Relaxed structures from a DFT study of the aqueous cleavage of the Si-Ge bond of SiH2(OH)-GeH3 (a cluster model of SiGe) by HF2⁻ with NH4⁺; 3 further explicit waters, its parts already together

They can include metastable forms and fragments. Learned potentials proposed many of the starting structures.

The reactants' complex (2 F, 1 Ge, 17 H, 1 N, 4 O and 1 Si atoms, singlet), relaxed in B3LYP-D4 in a continuum of water:
26
pbc="F F F"
O -1.592 -1.087 -0.918
Si -2.958 -0.341 -0.333
Ge -2.455 0.95 1.621
F 2.692 -1.374 -1.981
F 2.526 -1.733 0.29
N 0.502 0.379 -2.171
O -0.014 -2.106 0.955
O 2.536 0.617 1.541
O 1.015 2.199 -0.087
H -0.988 -1.509 -0.236
H -3.463 0.521 -1.43
H -4.005 -1.346 -0.005
H -3.743 1.361 2.366
H -1.575 0.139 2.596
H -1.691 2.245 1.264
H 2.631 -1.551 -0.936
H 1.321 -0.253 -2.24
H 0.698 1.118 -1.453
H 0.312 0.809 -3.081
H -0.325 -0.168 -1.852
H -0.162 -1.545 1.733
H 0.94 -1.978 0.723
H 3.451 0.925 1.63
H 2.6 -0.261 1.089
H 1.57 1.656 0.53
H 0.177 2.333 0.384

The products' complex (2 F, 1 Ge, 17 H, 1 N, 4 O and 1 Si atoms, singlet), relaxed in B3LYP-D4 in a continuum of water:
26
pbc="F F F"
O -1.484 -0.701 0.777
Si -2.362 -0.314 -0.616
Ge 2.128 -2.412 0.923
F -3.175 0.965 0.275
F -1.534 -1.596 -1.531
N 0.336 1.425 1.308
O -1.857 3.235 0.987
O 0.956 -0.984 -2.397
O 1.845 1.252 -1.066
H -0.912 -1.477 0.666
H -3.659 -0.987 -0.858
H -1.79 0.695 -1.541
H 2.767 -3.407 1.909
H 0.676 -2.842 0.643
H 2.92 -2.417 -0.397
H -2.406 2.477 0.687
H -0.259 0.571 1.295
H -0.304 2.243 1.25
H 0.965 1.398 0.471
H 0.891 1.462 2.168
H 2.143 -1.002 1.532
H -1.812 3.829 0.222
H 0.059 -1.248 -2.091
H 1.532 -1.722 -2.145
H 1.537 0.436 -1.536
H 2.797 1.122 -0.937

An intermediate (2 F, 1 Ge, 17 H, 1 N, 4 O and 1 Si atoms, singlet), relaxed in B3LYP-D4 in a continuum of water:
26
pbc="F F F"
O 2.548 0.056 -0.785
Si 1.267 -0.415 0.327
Ge 2.403 -0.454 2.428
F -2.121 2.133 -1.059
F -0.386 -0.859 1.452
N -1.891 1.359 1.62
O -2.064 -1.679 -0.457
O 1.06 0.356 -3.069
O -1.542 0.206 -2.312
H 3.283 -0.571 -0.866
H 0.465 0.78 -0.006
H 0.948 -1.728 -0.286
H 2.189 -1.791 3.179
H 3.936 -0.25 2.312
H 1.881 0.657 3.371
H -1.841 1.274 -1.64
H -2.813 1.171 2.027
H -1.311 0.48 1.625
H -2.004 1.691 0.639
H -1.676 -0.556 -1.683
H -1.86 -2.593 -0.706
H -1.452 -1.47 0.29
H -1.425 2.085 2.175
H 1.688 0.241 -2.309
H 1.297 -0.341 -3.7
H -0.579 0.218 -2.569

An intermediate (2 F, 1 Ge, 17 H, 1 N, 4 O and 1 Si atoms, singlet), relaxed in B3LYP-D4 in a continuum of water:
26
pbc="F F F"
O -0.801 0.381 1.927
Si 0.114 -0.013 3.215
Ge -0.02 2.835 -0.035
F 1.428 -0.852 2.716
F -0.778 -3.249 -0.072
N 1.438 -0.158 -1.804
O -1.989 -1.194 0.028
O 1.729 -2.155 0.136
O -1.372 0.267 -2.194
H -0.548 1.205 1.367
H 0.654 1.174 3.904
H -0.644 -0.934 4.076
H 0.038 4.419 0.113
H 1.351 2.705 -0.851
H -0.947 2.852 -1.347
H -1.596 -0.649 0.754
H 1.57 -0.892 -1.061
H 1.737 0.759 -1.447
H 0.432 -0.092 -2.06
H 1.994 -0.396 -2.631
H -1.823 -0.676 -0.8
H -1.318 -2.351 -0.034
H 0.87 -2.628 0.09
H 1.737 -1.748 1.019
H -1.389 1.223 -1.988
H -1.867 0.166 -3.022
